At the transition-state theory on HSE06-D3(BJ)//r2SCAN+rVV10 level, the reaction [CHO2]* + MoCl5 → Cl* + [CHO2]MoCl4 at a full inhibitor layer of HCOOH (bound by HCOOH + OH* → CHO2* + H2O; 4.1 per nm²), less one molecule per cell, on amorphous SiO$_2$ with 4.1 OH per 100 Å² of surface (surface cell area 1.45 nm², p = 10 Pa) (remark: not checked against measurements; a higher saddle may lie on the way; an unconfirmed saddle; one patch of a glass that a learned potential made; the separated products may be too high; the slab has a lower form; with estimated vibrations) shows a log10 of net reaction events per site per second at 250 °C, disregarding competing reactions of -4.8, a log10 of net reaction events per site per second at 400 °C, disregarding competing reactions of -4.1 and a log10 of net reaction events per site per second at 550 °C, disregarding competing reactions of -3.6.
According to transition-state theory on optB88-vdW//r2SCAN+rVV10, the reaction O-H* + Ru(tmm)(CO)3 → O-Ru(CO)3(tmm·H)* (Ru(tmm)(CO)3 = tricarbonyl(trimethylenemethane)ruthenium) at a full inhibitor layer of aniline (bound by aniline + OH* → C6H6N* + H2O; 4.5 per nm²), less one molecule per cell, on amorphous Al$_2$O$_3$ with 7.2 OH per 100 Å² of surface (surface cell area 1.11 nm², p = 10 Pa) (remark: not checked against measurements; a surface atom is drawn up, over an unknown barrier; from a constrained structure, not a true saddle; one patch of a glass that a learned potential made; the final products' energy is unknown; the slab has a lower form; with estimated vibrations) has a log10 of net reaction events per site per second at 150 °C, disregarding competing reactions of -36.9, a log10 of net reaction events per site per second at 250 °C, disregarding competing reactions of -30.2 and a log10 of net reaction events per site per second at 350 °C, disregarding competing reactions of -25.6.
At the transition-state theory on rev-vdW-DF2//r2SCAN+rVV10 level, the reaction Ru(EtCp)2 → C14H17Ru* + H* (by C-H scission; Ru(EtCp)2 = bis(ethylcyclopentadienyl)ruthenium) at a full inhibitor layer of butylamine (bound by BuNH2 → C4H10N* + ½ H2; 2.5 per nm²), less one molecule per cell, on bare Ru(0001) (1.57 nm² cell, gas at 10 Pa) (remark: not checked against measurements; a higher saddle may lie on the way; an unconfirmed saddle; the inhibitors move aside, over an unknown barrier; with estimated vibrations) shows a log10 of net reaction events per site per second at 150 °C, disregarding competing reactions of 4.2, a log10 of net reaction events per site per second at 250 °C, disregarding competing reactions of 4.1 and a log10 of net reaction events per site per second at 350 °C, disregarding competing reactions of 4.1.
According to transition-state theory on r2SCAN+rVV10, the reaction pyrrole → NC4H4* + H* (by N-H scission, opening one of the surface's Si-N bonds) on a-Si$_3$N$_4$ with an areal density of 4.3 per nm² for NH$_2$ and 4.3 per nm² for NH (surface cell area 1.16 nm², p = 10 Pa) (remark: this method missed its lab check on sticking probabilities; a lower path may exist; its edge-sharing tetrahedra may be unusually reactive; one patch of a glass that a learned potential made; the product can fall back, so it assumes a further step that takes 1 s; the slab has a lower form) has a log10 of net reaction events per site per second at 150 °C, disregarding competing reactions of -8.0, a log10 of net reaction events per site per second at 250 °C, disregarding competing reactions of -7.0, a log10 of net reaction events per site per second at 350 °C, disregarding competing reactions of -7.8 and a log10 of net reaction events per site per second at 450 °C, disregarding competing reactions of -8.5.
According to transition-state theory on r2SCAN+rVV10, the reaction Mo(PhEt)2 → C16H19Mo* + H* (by C-H scission; Mo(PhEt)2 = bis(ethylbenzene)molybdenum) at a full inhibitor layer of ethanol (bound by EtOH → C2H5O* + ½ H2; 6.7 per nm²) on bare W(110) surface (surface cell area 1.48 nm², p = 10 Pa) (remark: not checked against measurements; an unconfirmed saddle; assumes that the H is carried off; with estimated vibrations) has a log10 of net reaction events per site per second at 150 °C, disregarding competing reactions of -19.7, a log10 of net reaction events per site per second at 250 °C, disregarding competing reactions of -16.6 and a log10 of net reaction events per site per second at 350 °C, disregarding competing reactions of -14.3.
At the transition-state theory on rev-vdW-DF2//r2SCAN+rVV10 level, the reaction [CH3S]* + HfCl4 → Cl* + [CH3S]HfCl3 at a full inhibitor layer of methanethiol (bound by MeSH → CH3S* + ½ H2; 6.1 per nm²), less one molecule per cell, on bare Cu(111) (1.48 nm² cell, gas at 10 Pa) (remark: not checked against measurements; no saddle was found; the products lie above the transition state; with estimated vibrations) shows a log10 of net reaction events per site per second at 150 °C, disregarding competing reactions of -6.8, a log10 of net reaction events per site per second at 250 °C, disregarding competing reactions of -2.0 and a log10 of net reaction events per site per second at 350 °C, disregarding competing reactions of 0.3.
According to transition-state theory on rev-vdW-DF2//r2SCAN+rVV10, the reaction O-H* + HfI4 → O-HfI3* + HI at a full inhibitor layer of aniline (bound by aniline + OH* → C6H6N* + H2O; 4.2 per nm²) on amorphous HfO$_2$ with 6.7 OH per 100 Å² of surface (surface cell area 1.19 nm², p = 10 Pa) (remark: not checked against measurements; a higher saddle may lie on the way; one patch of a glass that a learned potential made; other bonds change too; with estimated vibrations) has a log10 of net reaction events per site per second at 150 °C, disregarding competing reactions of -29.5, a log10 of net reaction events per site per second at 250 °C, disregarding competing reactions of -24.3 and a log10 of net reaction events per site per second at 350 °C, disregarding competing reactions of -20.7.
According to transition-state theory on r2SCAN+rVV10, the reaction Ru(EtCp)(dmpd) → Ru(EtCp)* + dmpd* (Ru(EtCp)(dmpd) = (2,4-dimethylpentadienyl)(ethylcyclopentadienyl)ruthenium) at a full inhibitor layer of acetylacetone (enol) (bound by Hacac → C5H7O2* + ½ H2; 3.4 per nm²), less one molecule per cell, on clean TiN (100) facet (surface cell area 1.78 nm², p = 10 Pa) (remark: not checked against measurements; from a constrained structure, not a true saddle; its electronic state is in doubt; the final products' energy is unknown; with estimated vibrations) has a log10 of net reaction events per site per second at 150 °C, disregarding competing reactions of -54.1, a log10 of net reaction events per site per second at 250 °C, disregarding competing reactions of -44.0 and a log10 of net reaction events per site per second at 350 °C, disregarding competing reactions of -37.2.
According to transition-state theory on optB88-vdW//r2SCAN+rVV10, the reaction Hthd → C11H19O2* + H* (by C-H scission; Hthd = 2,2,6,6-tetramethyl-3,5-heptanedione (enol)) on bare Mo(110) surface (surface cell area 1.54 nm², p = 10 Pa) (remark: r2SCAN+rVV10 missed its lab check on sticking probabilities; assumes that the H is carried off; with estimated vibrations) has a log10 of net reaction events per site per second at 150 °C, disregarding competing reactions of 4.3, a log10 of net reaction events per site per second at 250 °C, disregarding competing reactions of 4.2, a log10 of net reaction events per site per second at 350 °C, disregarding competing reactions of 4.2 and a log10 of net reaction events per site per second at 450 °C, disregarding competing reactions of 4.2.
According to transition-state theory on optB88-vdW//r2SCAN+rVV10, the reaction Ru(tmm)(CO)3 → C7H5O3Ru* + H* (by C-H scission; Ru(tmm)(CO)3 = tricarbonyl(trimethylenemethane)ruthenium) on Cu$_2$O(100) with a bridging OH density of 5.6 nm⁻², as a model of the native oxide on Cu (surface cell area 1.43 nm², p = 10 Pa) (remark: r2SCAN+rVV10 missed its lab check on sticking probabilities; a by-product's leaving isn't counted; a lower path may exist; the product can fall back, so it assumes a further step that takes 1 s; with estimated vibrations) has a log10 of net reaction events per site per second at 150 °C, disregarding competing reactions of -11.6, a log10 of net reaction events per site per second at 250 °C, disregarding competing reactions of -12.0, a log10 of net reaction events per site per second at 350 °C, disregarding competing reactions of -12.3 and a log10 of net reaction events per site per second at 450 °C, disregarding competing reactions of -12.5.